Computed values

## reaction of NH$_{2}$OH, via its O atom, with the HfO$_{2}$ cluster model Hf(OH)$_{3}$-OHf(OH)$_{3}$ that breaks the Hf–O bond in aqueous solution, 3 additional explicit water molecules, 1 M etchant, pathway in which the metal first binds the incoming group
r²SCAN-D4/SMD//B3LYP-D4 results
remark: this method missed its lab check; includes the metal's uptake of water; the metal may hold too few waters; forms with a further bridge, which can be much lower, were left out
relative Gibbs energy of the post-reaction complex (25 °C, separated reactants as zero): -67.4 kJ/mol